the Sc-O bond-breaking step in wet etching of Sc2O3 (modeled by the Sc(OH)F(H2O)-OSc(OH)2(H2O) cluster) by liquid water (neat H₂O, hydrolytic route, 3 added explicit H₂O) was studied in PBE0-D3(BJ)/SMD//B3LYP-D4 (remark: this method missed its lab check; includes the metal's uptake of water; the metal may hold too few waters; forms with a further bridge, which can be much lower, were left out), where its relative Gibbs energy of the pre-reactive complex (25 °C, separated reactants as zero) equals -57.0 kJ mol⁻¹, its ΔG‡ (Sc–O cleavage, 25 °C, vs. separated reactants) equals -24.2 kJ mol⁻¹ and its Gibbs energy ΔG of the post-reactive complex relative to the reactants at infinite separation (25 °C) equals -38.2 kJ mol⁻¹.